Calculated properties

Formula & Space group & Method & Remark & ΔH$_{f}$ [eV/atom] \\
\hline
tetragonal Nb$_{6}$MoRu & I4/mmm & LDA & doubtful: it includes the strain energy of another functional's geometry & -0.13 \\
trigonal BAl$_{5}$N$_{5}$Sb & P3m1 & rev-vdW-DF2 & - & -1.01 \\
orthorhombic Sn$_{5}$Se$_{4}$Te & Immm & AM05 & doubtful: it includes the strain energy of another functional's geometry & -0.38 \\
Fe6Co2PdNi & P4mm & GGA-PBEsol & - & 0.01 \\
tetragonal PbZnTe$_{2}$ & P4/mmm & MACE-MPA-0 (machine-learned potential) & - & -0.19 \\
tetragonal Hf$_{5}$FeAg$_{4}$ & P4/mmm & HSE & doubtful: the cell isn't fully relaxed & 0.09 \\
trigonal Al$_{4}$B$_{2}$P$_{5}$Sb & P3m1 & PET-OMat-S (machine-learned potential) & - & -0.17 \\
orthorhombic Au$_{3}$AgIn$_{3}$Sn$_{2}$ & C222$_{1}$ & r2SCAN+SOC & doubtful: it includes the strain energy of another functional's geometry & -0.19 \\
V3NiGe2Si2 & Pmm2 & GGA-PBEsol & - & -0.30 \\
GePb5C2 & Pm & r²SCAN & doubtful: it includes the strain energy of another functional's geometry & 0.54 \\
CoPtNi2 & I-4m2 & PET-OMat-S (machine-learned potential) & - & -0.08 \\
monoclinic Cu$_{2}$ZrTe$_{3}$ & P2$_{1}$/m & r²SCAN & doubtful: it includes the strain energy of another functional's geometry & -0.60 \\